Calculated properties

compound; space group; case; theory; remark; result
fcc-Rh(111)/C11b-WSi2(110) interface; -; listed from the bottom up, matched at 3:1 surface cells, strained by up to 1.7%, close-packed rows parallel; DFT-PBEsol; "the same calculation in r2SCAN missed its lab check; an idealized interface"; work of adhesion between the lower Rh and the upper WSi2 5.12 J m-2
N transport along the Σ7 symmetric tilt grain boundary of fcc Rh (boundary plane (321), tilt axis [-111]); -; -; RPBE; the same calculation in r2SCAN missed its lab check; "energy difference between substitutional N and the most stable state of N there 0.63 eV; energy penalty for interstitial occupancy by N relative to its most stable state there 0.00 eV"
a free-standing (210) film of 16 cation layers cut from rock salt (Fm-3m) MgO; -; 2×1 cell, with 2 H2O taken up on each face per 39 Å² cell; r2SCAN+rVV10; not checked against measurements; "cation-plane spacing d(7–8), numbered from the outermost plane, mean of top and bottom 0.931 Å; cation-plane spacing d(8–9), numbered from the outermost plane, mean of top and bottom 0.941 Å"
polar orthorhombic HfO2; Pca21; diffusion of interstitial Sn, path: the lowest for long-range travel along one line, charge 0; DFT-PBEsol; "a rival form or path lies close; not checked against measurements"; "migration volume (positive if pressure raises the barrier) -2.5 Å³; rate of change of the diffusion barrier with equibiaxial tensile strain in the (001) plane 38 meV/%; dE_m/dε (uniaxial stress ∥ [100], tensile ε > 0) -16 meV/%"
dissociative ionization of gas-phase AlFCl by electron impact to give AlCl⁺ + F + 2e⁻; -; -; CCSD(T)//ωB97X-D3(BJ); not checked against measurements; thermodynamic threshold energy at 0 K 13.88 eV
amorphous indium gallium zinc oxide with an atomic ratio of In:Ga:Zn = 3:2:1; -; "In atom (neighbours O at 2.11, 2.16, 2.17, 2.18 and 2.21 Å; H at 2.00 Å; nearest metal Ga at 3.06 Å; 1.97 Å from the defect) at an O vacancy holding one H (charge 0; as H on metal; the missing O was bonded to 2 In and 1 Ga; nearest metals Ga at 1.9 Å, In at 2.0 Å, In at 2.3 Å, Ga at 3.3 Å and Zn at 3.4 Å)"; HSE06 on r2SCAN geometries; "not checked against measurements; a learned potential made the glass; it may ionize in a larger cell; this method's Ga and In couplings were 30 to 70% too small in two measured radicals; the isotropic part lacks core polarization; this form is never the stable one in HSE06"; "¹¹⁵In hyperfine tensor average (A_xx + A_yy + A_zz)/3 229 MHz; smallest-magnitude principal value of the ¹¹⁵In hyperfine tensor 214 MHz; ¹¹⁵In HFCC (intermediate-magnitude principal component) 215 MHz; principal hyperfine parameter A_ii of ¹¹⁵In (largest in magnitude) 259 MHz"
bixbyite In2O3; -; In vacancy (V_In), charge -2, spin 1/2, on the In site with 6 O at a mean 2.19 Å, about C1 symmetry, nucleus: In with 6 O at 2.13 to 2.23 Å, 4.71 Å from the atom with the most spin; DFT-HSE06; "this charge is never the stable one; the isotropic part lacks core polarization"; "smallest-magnitude principal value of the ¹¹⁵In hyperfine tensor -17.5 MHz; ¹¹⁵In A-tensor principal component (middle in magnitude) -20.4 MHz; ¹¹⁵In HFC tensor principal value of greatest magnitude -20.6 MHz"
hydrogenated amorphous silicon carbide (a-SiC:H, 42 at.% H, Si40C44H60 cell); -; reaction Si-CH3 + HCl → Si-Cl + CH4 of one molecule with one Si-CH3 bond, at one 1.87 Å bond picked for a low transition state, with the attacked Si bonded to 1 H and 3 C, and the leaving C to 3 H and 1 Si at angles of 107°, 112° and 114° to the bond; r2SCAN on r2SCAN+rVV10 geometries; "not checked against measurements; the glass is a bond-switching model"; relative energy ΔE of the reactant complex (free gas + empty glass = 0) 0.22 eV
hydroxylated α-cristobalite SiO2(101) with 4.9 single silanols per nm²; -; "reaction O-AlMe(OiPr)* → O-AlMe(OH)* + MeCH=CH2 (alkene elimination; following O-H* + AlMe2(OiPr) → O-AlMe(OiPr)* + CH4; the grafted Al is bonded to one O and one OH of the surface), 1.63 nm² cell"; rev-vdW-DF2//r2SCAN+rVV10; not checked against measurements; "activation energy 1.87 eV; E_b,rev referenced to the adsorbed products 0.96 eV"
gas-phase ion-pair formation e⁻ + Nb(NMe2)4 → Nb(NMe2)3⁺ + NMe2⁻ + e⁻; -; -; ωB97M-V//ωB97X-D3(BJ); not checked against measurements; thermodynamic threshold energy at 0 K 8.22 eV
c-Si; -; Cl on a lattice site (Cl_Si), in its lowest form at each charge; DFT-HSE06; -; "lowest principal elastic dipole moment at charge +2 and E_F = E_v (positive sign: defect expands the lattice) 4.2 eV; P_2 (principal elastic dipole components ordered P_1 ≤ P_2 ≤ P_3, positive = expansive), q = +2, E_F = E_VBM 7.8 eV; largest principal elastic dipole component, q = +2, Fermi level referenced to and set at the VBM (positive sign for lattice dilation) 8.2 eV"
bare Ru(0001); -; "Cl atom (bonded to 3 Ru of the surface; one of 2 alike) of reacted WCl5 (split into Cl3W (on Ru) and 2 × Cl (on Ru)), coverage 0.99 per nm²"; r2SCAN ΔSCF on r2SCAN+rVV10 geometries; "its lab check passed, but had no case like this; other products may be lower"; Cl 2p3/2 binding energy (referenced to the Fermi level, calibrated to one measured line) 198.78 eV
amorphous TiO2 with 4.1 OH/nm²; -; "reaction O-H* + MoO2Cl2 → O-MoO2Cl* + HCl at a full inhibitor layer of butylphosphonic acid (bound by BuPO3H2 + OH* → PC4H10O3* + H2O; 3.4 per nm²), 1.46 nm² cell, gas at 10 Pa"; transition-state theory on ωB97M-V//r2SCAN+rVV10; "not checked against measurements; a higher saddle may lie on the way; an unconfirmed saddle; one patch of a glass that a learned potential made; the separated products may be too high; with estimated vibrations"; "log10 of the net rate per site in s⁻¹ at 250 °C, ignoring competing reactions -21.5; log10 of the net rate per site in s⁻¹ at 400 °C, ignoring competing reactions -16.9; log10 of the net rate per site in s⁻¹ at 550 °C, ignoring competing reactions -13.9"
gas-phase ion-pair formation e⁻ + SnMe2(CF3) → SnMe2⁺ + CF3⁻ + e⁻; -; -; ωB97M-V//ωB97X-D3(BJ); not checked against measurements; thermodynamic threshold energy at 0 K 7.60 eV
polar orthorhombic (Pca21) ZrO2 with Sr on 3.12% of the cation sites and compensating vacancies on 1.56% of the O sites; -; clamped to the polar phase's (111) plane at -2% biaxial strain, in its own lowest orientation, one quasi-random Zr31SrO63 cell; DFT-PBEsol; not checked against measurements; theoretical band gap E_g (counting any defect levels) 3.53 eV
polar orthorhombic (Pca21) HfO2 with Ba on 3.12% of the cation sites and compensating vacancies on 1.56% of the O sites; -; (111) film at -1% biaxial strain, one quasi-random Hf31BaO63 cell, uniform polarization reversal through the tetragonal structure; r2SCAN+rVV10; "this method missed its lab check; real films switch at far lower fields"; "forward intrinsic coercive field (maximum-slope estimate from the switching path) 14.8 MV/cm; E_c,int from the path's maximum slope, backward direction 8.0 MV/cm"
amorphous Si3N4 with 4.3 NH2 and 4.3 NH per nm²; -; "reaction EtOH → OEt* + H* (by O-H scission, opening one of the surface's Si-N bonds; EtOH = ethanol), 1.16 nm² cell"; ωB97M-V//r2SCAN+rVV10; "not checked against measurements; its edge-sharing tetrahedra may be unusually reactive; one patch of a glass that a learned potential made; the slab has a lower form"; annealed-surface reaction energy, separated reactants to adsorbed products -1.06 eV
amorphous In-Zn-O with In:Zn = 1:2; -; "Zn atom (neighbours O at 1.89, 1.93 and 2.03 Å; H at 1.66 Å; nearest metal Zn at 2.90 Å; 1.66 Å from the defect) at interstitial H (charge 0; as H on metal; nearest metals Zn at 1.7 Å, Zn at 1.8 Å, Zn at 2.5 Å, Zn at 3.1 Å and In at 3.3 Å)"; LAK on r2SCAN geometries; "a learned potential made the glass; the structure isn't a minimum in HSE06; this form is never the stable one in HSE06"; "atomic s spin population ρ_s in the PAW sphere -0.001 electrons; l = 1 projected spin population in the atom's PAW augmentation sphere 0.017 electrons; d component of the site-projected spin magnetisation (PAW sphere) 0.035 electrons"
gaseous Rh(N2); -; name: (dinitrogen)rhodium; ωB97M-V without VV10//ωB97X-D3(BJ); -; μ 1.90 D
a single Pt adatom on bare GaN(10-10); -; unreacted with the surface; HSE06+D3(BJ)//r2SCAN+rVV10; the same calculation in r2SCAN+rVV10 missed its lab check; E_bind vs. free atom (> 0 if bound) 3.81 eV
gas-phase dissociative electron attachment e⁻ + SiMe2(vinyl) → SiMe2⁻ + C2H3; -; -; B2GP-PLYP-D3(BJ)//ωB97X-D3(BJ); not checked against measurements; thermodynamic threshold energy at 0 K 2.75 eV
atomic N adlayer on the Si/Ti-terminated C54-TiSi2(131) surface (a < b < c); -; 1.11 nm² cell; harmonic free energies on r2SCAN+rVV10//rev-vdW-DF2; "not checked against measurements; rough, and ignores reactions; a lower bound, as no denser layer was counted"; "equilibrium areal density of the adsorbate at 200 °C and a N2 pressure of 10 Pa 16.3 per nm²; equilibrium areal density of the adsorbate at 300 °C and a N2 pressure of 10 Pa 16.3 per nm²; equilibrium areal density of the adsorbate at 400 °C and a N2 pressure of 10 Pa 16.3 per nm²"
the reaction Mo(N(CH3)2)2(NH)* + H* → Mo(N(CH3)2)(NH)* + HN(CH3)2* on Mo/N-terminated β-Mo2N(001); -; -; harmonic transition-state theory on rev-vdW-DF2; "this method missed its lab check on barriers; the saddle is only one stage's, and another may be higher; DFT didn't follow the whole path"; "log10(k_f/s⁻¹) at 200 °C, per site at unit coverages -5.4; log10(k_f/s⁻¹) at 300 °C, per site at unit coverages -1.9; log10(k_f/s⁻¹) at 400 °C, per site at unit coverages 0.5; log10 k_b (s⁻¹ per site, unit coverages) at 300 °C -0.6"
dissociation of RhO(OH)⁺ into RhO⁺ and OH in the gas phase; -; -; ωB97M-V//ωB97X-D3(BJ); not checked against measurements; energy change on dissociation at 0 K 2.21 eV
bare TiN(100); -; "reaction [C4H9S]* + Ru(PhEt)(Et-chd) → [C4H9S]Ru(PhEt)* + Et-chd (Ru(PhEt)(Et-chd) = (1-ethyl-1,4-cyclohexadiene)(ethylbenzene)ruthenium) at a full inhibitor layer of butanethiol (bound by BuSH → C4H9S* + ½ H2; 5.6 per nm²), 1.78 nm² cell"; r2SCAN+rVV10; "not checked against measurements; from a constrained structure, not a true saddle; its electronic state is in doubt; the reference layer relaxed to a lower form"; "energy of the transition state with respect to the separated reactants 5.94 eV; reaction barrier from the adsorbed state 6.46 eV"
polar orthorhombic (Pca21) Hf0.5Zr0.5O2 with Al on 6.25% of the cation sites and compensating vacancies on 1.56% of the O sites; -; stress-free, one quasi-random Hf15Zr15Al2O63 cell; DFT-PBEsol; -; "average clamped static dielectric constant 26.8; ε_aa(0) at fixed strain, a being the long axis 21.6; constant-strain static dielectric constant, b-axis component 27.2; ε_33^S (static, polar axis c) 31.7"
interstitial H in amorphous In-Ga-Zn oxide (In:Ga:Zn = 1:3:6); -; charge -1, as a hydroxyl whose O is bonded to Zn at 2.04 Å, Zn at 2.05 Å, Ga at 2.11 Å, with the next O 2.01 Å from H; DFT-r2SCAN; "a learned potential made the glass; this method's wavenumbers just missed their lab check"; "harmonic O-H stretching frequency 3570 cm⁻¹; interatomic distance of the O–H bond 0.974 Å; Bader atomic charge of H 0.60 e"
InGaZnO4 (amorphous); -; "O atom (bonded to 1 In, 1 Ga and 2 Zn; 2.97 Å from the defect) at an O vacancy (charge 0; the missing O was bonded to 3 In and 1 Zn; nearest metals Zn at 1.6 Å, In at 2.0 Å, In at 2.3 Å, In at 2.5 Å and Zn at 3.0 Å)"; DFT-r2SCAN; "not checked against measurements; a learned potential made the glass; with the core hole its sign may differ"; "O 1s binding energy shift in the initial-state approximation, relative to the O mean in the pristine film -0.09 eV; initial-state ΔBE(O 1s) vs. the same atom without the defect 0.16 eV"
CH3C(CH3)O on the (111) surface of copper; -; -; r2SCAN+rVV10//rev-vdW-DF2; the same calculation in rev-vdW-DF2 missed its lab check on binding energies; "ΔG_ads (harmonic approximation, 200 °C, 10 Pa) 0.56 eV; ΔG_ads (harmonic approximation, 300 °C, 10 Pa) 0.80 eV; ΔG_ads (harmonic approximation, 400 °C, 10 Pa) 1.04 eV"
CH2C(C)C on the (111) surface of nickel; -; -; RPBE//rev-vdW-DF2; the same calculation in rev-vdW-DF2 missed its lab check; formation energy referenced to gas-phase CH4 and H2 7.00 eV
TiO(C2H4NO2)(OH)2(H2O)⁻ (aq); -; "distorted octahedral, singlet, ligand bound by 1 amine N and 1 carboxyl O; ligand, in any protonation state: glycinate"; B3LYP-D4/C-PCM with no outer waters; -; "oxygen–hydrogen bond length for the most positive hydrogen 0.970 Å; zero-point vibrational energy 320.0 kJ mol⁻¹; coordination number of Ti 6"
gas-phase dissociative electron attachment e⁻ + InMeF2 → InMeF + F⁻; -; -; CCSD(T)//ωB97X-D3(BJ); not checked against measurements; thermodynamic threshold energy at 0 K 1.48 eV